When BaNb2O6 (No. 12) is calculated with GGA-PBEsol (remark: doubtful), the hole conductivity effective mass (directional harmonic mean) is 1.331 m0.
When MgSc2SnO6 (No. 164) is calculated with GGA-PBEsol (remark: doubtful), the hole conductivity effective mass (directional harmonic mean) is 1.652 m0.
When an isolated sheet of ScSeCl (No. 59) (3-layer stack) is calculated with r²SCAN, the hole conductivity effective mass (directional harmonic mean) is 0.369 m0.
We ran HISS on TiMnO4 (P2/c) (remark: not the ground state; doubtful) and found that its hole conductivity effective mass (directional harmonic mean) is 0.934 m0.
We ran LDA on SnGe2SeTe2 (No. 8) (remark: doubtful: the gap is so narrow that the bands may be inverted) and found that its hole conductivity effective mass (directional harmonic mean) is 0.160 m0.
We ran GGA-PBEsol on YSiGeTaO8 (I-4m2) and found that its hole conductivity effective mass (directional harmonic mean) is 2.505 m0, its Hill shear modulus is 87.21 GPa, its aggregate Young's modulus Y (VRH) is 229.0 GPa, its C11 is 370.7 GPa, its C12 is 63.94 GPa and its C13 is 129.7 GPa.
When ZnSnO3 (No. 62) is calculated with GGA-PBEsol (remark: doubtful), the hole conductivity effective mass (directional harmonic mean) is 3.217 m0.
We ran GGA-PBEsol on CsRbAg6TeS3 (Cm) and found that its hole conductivity effective mass (directional harmonic mean) is 0.541 m0, its Hill shear modulus is 6.71 GPa, its aggregate Young's modulus Y (VRH) is 17.16 GPa, its highest Gamma-point phonon wavenumber of the calculated cell is 356.4 1/cm, its excess enthalpy over a mechanical mixture of C2/m CsRbAg6Te4 and C2/m CsRbAg6S4 is 1.031 meV/atom and its ν (Hill average) is 0.279.
When CaYPS (No. 160) is calculated with HSE, the hole conductivity effective mass (directional harmonic mean) is 0.448 m0, the Hill shear modulus is 49.40 GPa, the aggregate Young's modulus Y (VRH) is 119.9 GPa, the C11 is 137.5 GPa, the C12 is 35.87 GPa and the C13 is 39.96 GPa.
We ran LMBJ on AgZnPSO3 (No. 1) (remark: doubtful) and found that its hole conductivity effective mass (directional harmonic mean) is 2.610 m0.
When Y2Ni2O5 (No. 84) is calculated with TM (remark: doubtful), the hole conductivity effective mass (directional harmonic mean) is 8.884 m0.
We ran GGA-PBEsol on Rb2BaCd2Se3S (No. 8) (remark: doubtful) and found that its hole conductivity effective mass (directional harmonic mean) is 0.917 m0.